Crystal	Symmetry	Functional	Mean atomic volume [A^3/atom]
Zr4TaAl	Amm2	PET-MAD-S 1.6 (machine-learned potential)	21